DFT results

With r²SCAN+rVV10 with HSE06 band edges, we obtain for C2/c SrSiO3(11-1) on R3m GeTe(11-20) a valence offset (film less substrate) of -4.20 eV and a conduction offset (film less substrate) of 1.55 eV.

Calculations on 4H-CdBr₂(0001) [4H polytype] covered by tetragonal MgF₂(101) with r²SCAN+rVV10 with HSE06 band edges yield a valence offset (film less substrate) of -2.48 eV and a conduction offset (film less substrate) of 3.26 eV.